Simulation summary

Formula, Space group, Case, Functional, "Near-Fermi-level density of states (DOS, window half-width ≈ 0.4 eV) [states/eV per atom]"
Ba-Ca compound Ba3Ca, C2/m, "substitutional Hf impurity at the Ca site (Hf_{Ca}), 1/8 substitution", r2SCAN meta-GGA, 1.645
TiCuSn4, P4/mcc, "W substituting for Ti, 1 in 4", DFT (PBEsol), 0.566